We ran HSE06//r2SCAN+rVV10 on initially clean anatase TiO2(001) after adsorption of 3.1 HBr/nm² (surface unit cell of 1.28 nm²) (remark: a rebuilt layer, which a real surface needn't reach; the starting surface has a lower form) and found that its vacuum-referenced VBM of the slab's upper half is -8.21 eV and its LUMO level of the upper half of the slab relative to vacuum is -5.26 eV.

We ran DD-r2SCAN on a single vacancy next to a Li interstitial defect (V_Ge–Li_i) in Ge (M_tot = 1 μ_B at q = -2, M_tot = 0 μ_B at q = -3) (remark: from an extrapolated curve; such values missed their lab check) and found that its relaxation energy in charge state -2, from the equilibrium geometry of charge state -3 is 0.05 eV and its S (q = -2, from the q = -3 geometry) is 4.4.

We ran r2SCAN on HSE06 geometries on Al substituting for Ge next to Si substituting for Ge (Al_Ge–Si_Ge) in hexagonal GeO2 (charge +1, spin 1, about C1 symmetry, nucleus: O with 1 Si at 1.70 Å and 1 Al at 1.82 Å, 2.87 Å from the atom with the most spin) (remark: in a test radical the isotropic part was over 25% off the all-electron value) and found that its ¹⁷O A_iso is -37.3 MHz and its anisotropic part b of the ¹⁷O hyperfine interaction (A∥ = a_iso + 2b) is -48.3 MHz.

When an O atom (of a hydroxyl; neighbours Ga at 1.88 Å (which has 4 O), Ga at 1.91 Å (5 O); H at 0.984 Å; 0.98 Å from the defect) at interstitial H (charge +1; as a hydroxyl; nearest metals Ga at 2.6 Å, Ga at 2.6 Å, Ga at 2.7 Å, Ga at 3.1 Å and In at 3.3 Å) in a-InGaO (In:Ga = 1:2) (broadening of 1 eV, energy axis shifted so the ZnO peak matches experiment) is calculated with LAK with a full core hole on r2SCAN geometries (remark: such values missed their lab check; a learned potential made the glass; includes a lasting rearrangement of the glass), the onset energy of the oxygen K-edge NEXAFS spectrum at the 0.25 Mb level is 534.44 eV, the centre of gravity of the oxygen K-edge X-ray absorption spectrum over 528–548 eV is 539.69 eV and the O K-edge XAS peak position (only peak) is 537.1 eV.

We ran rev-vdW-DF2 on the band of the symmetric Mo-F stretch of F bonded to Mo (one mode per cell) at the reacting site after the step O-MoF5* + H2O → O-MoF4(OH)* + HF (earlier: MoF6 binds at O-H and loses F as HF) on α-Al2O3(0001) (hydroxylated, bridging OH: 15.3 nm⁻²) (1.4 nm² supercell) (remark: not checked against measurements; the product may have lower forms; less sure, as it couples to atoms that were held) and found that its IR band intensity per simulation cell (electric field along the surface normal) is 52 km/mol.

When a Zn atom (bonded to 4 O at 1.88 to 2.07 Å) in a-InZnO (In:Zn = 1:2) (defect-free, melt-quenched sample 4) is calculated with LAK on r2SCAN geometries (remark: such values missed their lab check; a learned potential made the glass), the nuclear quadrupole coupling constant C_Q of ⁶⁷Zn is 31.0 MHz.

When H_ad–Ni_Mo complex, free-standing 2H-phase MoS2 single layer is calculated with dielectric-dependent range-separated hybrid r2SCAN, the preferred charge state when the Fermi level lies at the middle of the band gap is 0.00 e, the largest stable q (signed) is 1 e and the most negative stable charge state is -1 e.

When a Zn atom (bonded to 4 O; 3.62 Å from the defect) at an O vacancy (charge +2; the missing O was bonded to 4 Zn; nearest metals Zn at 1.9 Å, Zn at 2.1 Å, Zn at 2.4 Å, Zn at 3.0 Å and Zn at 3.3 Å) in a-GaZnO (Ga:Zn = 1:2) is calculated with HSE06 on r2SCAN geometries (remark: such values missed their lab check; a learned potential made the glass), the nuclear quadrupole coupling constant C_Q of ⁶⁷Zn is 16.7 MHz.

We ran r²SCAN on Sn substituting for Ga next to a Ga vacancy (Sn_Ga–V_Ga) in InGaZnO4 in P2/m (ordered cation arrangement, net magnetization 2 μB (q = 0), 1 μB (q = -1)) (remark: one charge is never the lowest (negative U); the spin is unsure; such barriers missed their lab check, and real ones can be far lower) and found that its classical barrier for electron capture at charge state 0 (configuration-coordinate diagram) is 0.61 eV, its Marcus barrier height for electron trapping at the defect with charge 0 is 0.76 eV, its classical hole capture barrier at charge -1 from the configuration coordinate diagram is 0.00 eV and its Marcus-theory energy barrier to hole capture, initial charge -1 is 0.00 eV.

We ran PBEsol ΔSCF on HSE06 geometries on an O atom (bonded to 4 Hf at 2.05 to 2.30 Å; 2.5 Å from the defect's centre; 3.4 Å into the amorphous HfO2 from the interface) at an O vacancy (charge +2; 2.7 Å into the amorphous HfO2 from the interface) in a stack of HfO2 on Si(001) (remark: atoms' shifts narrowly missed their lab check; one small model of the interface; includes a wider rearrangement of the stack; atoms move off their sites) and found that its O 1s binding energy shift relative to the average inside the defect-free amorphous HfO2 is 0.39 eV, its O 1s initial-state shift with respect to the average binding energy in the interior of the amorphous HfO2 without the defect is 0.45 eV and its ΔBE(O 1s), final-state component, w.r.t. avg. BE inside defect-free a-HfO2 is -0.06 eV.

When the band of the antisymmetric C-H stretch of CH3 bonded to Si (6 modes per cell) at the reacting site after the step SiMe3(NMe2) → SiMe3* + NMe2* on bare Ag(111) (1.2 nm² cell) is calculated with r2SCAN+rVV10 (remark: the product may have lower forms), the mean length of the bonds involved in the stretch is 1.095 angstrom and the Cartesian force constant of the bonded pair projected onto the bond axis is 29.7 eV/Å².

When gaseous PMe2(NiPr2) (name: (diisopropylamino)dimethylphosphine) is calculated with binary-encounter-Bethe (BEB) theory on G0W0 levels//ωB97X-D3(BJ) (remark: not checked against measurements), the Maxwellian EII rate coefficient at kT_e = 2 eV is 1e-15 m³/s, the Maxwellian EII rate coefficient at kT_e = 3 eV is 7.2e-15 m³/s, the Maxwellian EII rate coefficient at kT_e = 5 eV is 4.4e-14 m³/s and the Maxwellian EII rate coefficient at kT_e = 10 eV is 2.2e-13 m³/s.

We ran optB86b-vdW on r2SCAN geometries on vacancy-mediated Ge diffusion in VN in P-6m2 (substitutional on the N site, paired with V_N) (remark: not checked against measurements; a structure wasn't relaxed in its final electronic state) and found that its solute–vacancy binding enthalpy at 0 K (positive when the pair is bound) is 0.47 eV.

When an O vacancy near the interface of HfO2 on GaN(0001) (3.3 Å into the amorphous HfO2 from interface 1, the Ga face, (0001), of GaN against HfO2, at a site bonded to 4 Hf) is calculated with HISS (remark: one site in one model; one charge is only metastable; the glass itself may hold the carrier; not converged with the cell's size; the same calculation in HSE06 missed its lab check), the ε(0/-1) − E_VBM, GaN is 4.34 eV and the ε(-1/-2) − E_VBM, GaN is 4.30 eV.

When F substituting for O next to Zr substituting for Hf (F_O–Zr_Hf) in m-HfO2 (charge +1, on the O site with 3 Hf at 2.04 to 2.14 Å, atom: Zr with 6 O at 2.04 to 2.22 Å and 1 F at 2.30 Å, part of the defect) is calculated with r²SCAN, the ground-state partial charge on zirconium from Bader analysis is 2.67 e.

We ran r²SCAN on an O atom (bonded to 3 Ga; 2.92 Å from the defect) at an O vacancy holding one H (charge -1; as H on metal; the missing O was bonded to 3 Ga; nearest metals Ga at 1.8 Å, Ga at 1.8 Å, Ga at 2.6 Å, Ga at 3.4 Å and Ga at 3.5 Å) in a-InGaO (In:Ga = 1:5) (remark: not checked against measurements; a learned potential made the glass; metals trap two of the electrons, and in HSE06 such forms are almost never as stable as charge +1; includes a lasting rearrangement of the glass; without the cell's charged background, about 0.2 eV higher per unit of positive charge; with the core hole its sign may differ) and found that its initial-state oxygen 1s core-electron binding energy minus its mean value in the film without defects is 0.07 eV and its initial-state O 1s core-level binding energy shift relative to the same atom in the defect-free structure is 0.12 eV.

We ran HSE06 on r2SCAN geometries on a Ga atom (bonded to 4 O; 3.52 Å from the defect) at an O vacancy with one H 2.5 Å away (charge -1; as H on metal; the missing O was bonded to 1 Ga and 2 Zn; the metals nearest to the vacant site are Ga at 1.6 Å, Zn at 1.7 Å, Zn at 2.2 Å, Ga at 2.9 Å and Ga at 3.3 Å) in a-GaZnO (Ga:Zn = 1:1) (remark: such values missed their lab check; a learned potential made the glass; metals trap two of the electrons) and found that its ⁷¹Ga quadrupole coupling constant (C_Q) is 14.2 MHz.

When substitutional C next to a Cl interstitial defect (C_Si–Cl_i) in Si (spin-polarized, total moment 1 μB at charge state 0 and 0 μB at charge state -1, not the lowest-energy structure but a metastable one at charge state 0) is calculated with r²SCAN (remark: it has rearranged away from the named sites; this method missed its lab check), the acceptor ionization energy (0/-) is 0.75 eV and the (0/-) thermodynamic transition level below the conduction band edge is 0.02 eV.

When the reaction CH4* → CH3* + H* on Al-terminated NiAl(100) is calculated with rev-vdW-DF2, the transition-state C–H bond length for the bond being broken is 1.44 angstrom, the TS imaginary mode frequency with a frozen slab (absolute value) is 1299 cm-1, the net Bader charge of the adsorbate at the transition state is -0.71 e and the zero-point energy correction to the forward activation energy is -0.15 eV.

When a Zn atom (bonded to 4 O; 3.56 Å from the defect) at an O vacancy (charge +2; the missing O was bonded to 4 In; nearest metals In at 1.8 Å, In at 2.4 Å, In at 2.9 Å, In at 3.0 Å and Zn at 3.2 Å) in a-InZnO (In:Zn = 5:1) is calculated with r²SCAN (remark: not checked against measurements; a learned potential made the glass; without the cell's charged background, about 0.2 eV higher per unit of positive charge; with the core hole its sign may differ), the initial-state zinc 1s core-electron binding energy minus its mean value in the film without defects is 0.33 eV and the initial-state Zn 1s core-level binding energy shift relative to the same atom in the defect-free structure is 0.26 eV.

We ran r²SCAN on Ba substituting for Zr (Ba_Zr) in zircon-type ZrSiO4 and found that its number of unpaired electrons per defect of charge -1 is 1 and its number of unpaired electrons per defect of charge -2 is 0.0.

When an S-for-N substitution at a dangling-bond N back-bonded to two Si, near the Si3N4/GaN interface on the polar faces (depth 2.5 Å in a-Si3N4 from interface 2 with the N face (000-1) of GaN) is calculated with r²SCAN (remark: one site in one model; the glass itself may hold the carrier; the same calculation in HSE06 missed its lab check), the ε(+2/0) − E_VBM, GaN is 0.84 eV.

When CO on wurtzite ZnO(0001) fluorinated with 5.6 nm⁻² bridging F (coverage 0.92 × 10¹⁴ cm⁻², molecular state) is calculated with rev-vdW-DF2//r2SCAN+rVV10 (remark: not checked against measurements; the slab has an unscreened polarization field), the E_ads (negative for stable adsorption) is -0.42 eV.

When an O atom (bonded to 1 In and 2 Ga; 2.53 Å from the defect) at interstitial H (charge -1; as H on metal; nearest metals Zn at 1.7 Å, Ga at 1.8 Å, In at 2.6 Å, Ga at 3.0 Å and Zn at 3.0 Å) in amorphous oxide with a metal composition of In:Ga:Zn = 2:1:3 is calculated with LAK on r2SCAN geometries (remark: such values missed their lab check; a learned potential made the glass; usually not the lowest form at this charge), the electric quadrupole coupling constant C_Q of the O-17 nucleus is 4.16 MHz.

We ran rev-vdW-DF2 on the reaction Al(C2H5)(acac)* → Al(acac)* + C2H5* on Al/Ru-terminated RuAl(110) (acac: acetylacetonate) (remark: this method missed its lab check) and found that its ETS − EIS, with the adsorbed reactant as initial state is 0.50 eV.

We ran r2SCAN+rVV10//rev-vdW-DF2 on Al(C2H5)3 adsorbed on Al-terminated γ-TiAl(110) precovered with 6.6 C2H5 per nm² (1.37 nm² surface supercell) (remark: the same calculation in rev-vdW-DF2 missed its lab check on clean surfaces; the surface itself rearranges; an adsorbed state may be short-lived; it may split as it lands; may include a further rebuilding of the surface; the slab's lower magnetic state isn't used; it binds differently on the clean surface) and found that its ΔΔE_ads vs. clean surface (positive = weaker binding) is 0.65 eV.

We ran HSE06 on r2SCAN geometries on an O atom (bonded to 2 In, 1 Ga and 1 Zn; 3.85 Å from the defect) at an O vacancy holding one H (charge -1; as H on metal; the missing O was bonded to 2 In and 1 Ga; nearest metals In at 1.8 Å, In at 1.8 Å, Ga at 2.1 Å, In at 3.1 Å and Ga at 3.2 Å) in amorphous oxide with a metal composition of In:Ga:Zn = 4:2:3 (remark: such values missed their lab check; a learned potential made the glass; it may ionize in a larger cell; metals trap two of the electrons, and in HSE06 such forms are almost never as stable as charge +1) and found that its electric quadrupole coupling constant C_Q of the O-17 nucleus is 2.56 MHz.

We ran DD-r2SCAN on Ge substituting for Si next to a Na interstitial defect (Ge_Si–Na_i) in quartz (SiO2) in P3221 (spin-polarized, total moment 1 μB at charge state 0 and 0 μB at charge state -1, not the lowest-energy structure but a metastable one at charge state -1) (remark: one charge is never the lowest (negative U)) and found that its configuration-coordinate difference ΔQ between the q = 0 and q = -1 equilibrium geometries is 3.25 amu^½ Å and its max. atomic displacement, 0/-1 is 0.34 angstrom.

We ran HSE06 on r2SCAN geometries on an In atom (bonded to 6 O; 3.76 Å from the defect) at an O vacancy holding two H (charge +2; as one H on metal and a hydroxyl; the missing O was bonded to 4 In; nearest metals In at 2.1 Å, In at 2.1 Å, In at 2.4 Å, In at 2.6 Å and In at 3.5 Å) in In2O3 (amorphous) (remark: such values missed their lab check, which had only other elements; a learned potential made the glass) and found that its ¹¹⁵In nuclear quadrupole coupling constant (C_Q) is 173 MHz.

When the water-phase oxidation of Si-Si in the silicon model cluster SiF3-SiH3 by peroxyacetic acid with HF (nonconcerted oxidation, 3 additional explicit H₂O, 1 M preformed etchant complex) is calculated with LC-ωPBE-D3(BJ)/SMD//B3LYP-D4 (remark: this method missed its lab check), the free energy of the pre-reaction complex with respect to the isolated reactants at 25 °C is 24.0 kJ/mol, the free energy of TS1 with respect to the isolated reactants at 25 °C (Si–O formation with 3 H transfers) is 29.5 kJ/mol, the relative Gibbs energy of the intermediate adduct (25 °C, separated reactants taken as zero) is 25.0 kJ/mol, the G(TS2) − G(separated reactants) at 25 °C (TS2: Si–O formation, Si–Si and O–O cleavage) is 67.1 kJ/mol and the ΔG(separated reactants → product complex) at 25 °C is -539.2 kJ/mol.

We ran harmonic transition-state theory on optB88-vdW//rev-vdW-DF2 on the reaction AlH3(N(CH3)3)* → AlH3* + N(CH3)3* on Al/Co-terminated CoAl(110) precovered with 3.3 CH2CHCH2 per nm² (0.91 nm² surface supercell) (remark: the same calculation in rev-vdW-DF2 missed its lab check on clean surfaces' barriers; only an estimate, as no saddle converged; may be too fast, as any rise to the separated fragments isn't counted) and found that its log10 of the rate constant of the forward reaction in s⁻¹ at 200 °C is 9.4, its log10 of the rate constant of the forward reaction in s⁻¹ at 300 °C is 10.1, its log10 of the rate constant of the forward reaction in s⁻¹ at 400 °C is 10.7 and its log₁₀ of the reaction probability per gas-surface collision at 300 °C, without blocking by the layer is 0.0.

When a freestanding 0.93-nm-thick (010)-oriented thin film of RhSi in Pnma (6-atomic-layer-thick film) is calculated with PBEsol on rescaled r2SCAN geometries (remark: this method missed its lab check on elements' work functions), the work function Φ is 4.85 eV.